{"formula": "Al3HfSi", "sg": "No. 8", "xc": "r2SCAN", "net magnetization [μB/atom]": 0.00}
{"formula": "LiVCo2", "sg": "Fm-3m", "xc": "PBEsol", "modulus of rigidity [GPa]": 91, "E [GPa]": 235}
{"formula": "Al4C7Si4", "sg": "No. 166", "xc": "RPA on RPBE's orbitals, for r2SCAN's lowest face", "surface formation energy calculated within the random-phase approximation (RPA) [J m-2]": 1.07}
{"formula": "MnO4Sb", "sg": "No. 109", "xc": "r2SCAN+U", "formation enthalpy [eV per atom]": -1.82}
{"formula": "Au2F3Ta", "sg": "No. 8", "xc": "r2SCAN", "mean atomic volume [Å³ per atom]": 18.2}
{"formula": "C4Ga5", "sg": "No. 4", "xc": "r2SCAN", "formation enthalpy [eV per atom]": 0.04}
{"formula": "AsIr2O5", "sg": "No. 62", "xc": "r2SCAN+rVV10", "volumetric mass density [g cm⁻³]": 9.87, "E_compound − E_competing phases [meV per atom]": 120, "cohesive energy E_c [eV per atom]": 5.00, "Fermi-level density of states [per eV per atom]": 0.20}
{"formula": "Mn3N3Ti", "sg": "No. 129", "xc": "r2SCAN", "volumetric mass density [g cm⁻³]": 5.87, "E_compound − E_competing phases [meV per atom]": 2, "cohesive energy E_c [eV per atom]": 5.08, "Fermi-level density of states [per eV per atom]": 0.32}
{"formula": "Fe3O6Ti", "sg": "No. 8", "xc": "r2SCAN+U, by a search for non-collinear orders", "total magnetization from a noncollinear calculation [μB per formula unit]": 0.49}
{"formula": "O5Pb2Zr", "sg": "No. 14", "xc": "r2SCAN+rVV10", "mean atomic volume [Å³ per atom]": 14.8}
{"formula": "3R-molybdenum disulfide", "xc": "r2SCAN+D4", "theoretical E_gap [eV]": 1.03}
{"formula": "InV2O6", "sg": "P21/m", "xc": "r2SCAN", "formation enthalpy [eV per atom]": -2.35}